{"compound": "Cd₂HgSe₃", "space_group": "P3m1", "method": "Stillinger-Weber (force field)", "bulk modulus [GPa]": 53}